Computed values

compound & case & functional & remark & result \\
\hline
Ge–H bond scission in GeF$_{3}$-H by F⁻(aq) & 3 further explicit waters, etchant at 1 mol/L, associative path & ωB97M-V/SMD//B3LYP-D4 & this method missed its lab check; ωB97M-V's barriers for Ge and SiGe are far above those from measured etch rates & ΔG‡ at 25 °C (maximum rise in G from the reactants or any prior on- or off-path minimum) 96.2 kJ/mol; per-bond log10 TST rate (rate in s⁻¹) for 1 M etchant at T = 25 °C -4.1; log k$_{2}$ (Eyring, per bond, k$_{2}$ in M⁻¹ s⁻¹, 25 °C, infinite dilution) 0.4 \\
the aqueous cleavage of the Si-N bond of Si(NH2)2F-NHSiH3 (a cluster model of silicon nitride) by HF & 2 further explicit waters, etchant at 1 mol/L, associative path & r²SCAN-D4/SMD//B3LYP-D4 & this method missed its lab check; probably overstates the barrier, as another protonated group would leave first; ωB97M-V's Si-N barriers are far below those from measured etch rates & ΔG‡ at 25 °C (maximum rise in G from the reactants or any prior minimum) 48.5 kJ/mol; per-bond log10 TST rate (rate in s⁻¹) for 1 M etchant at T = 25 °C 4.3 \\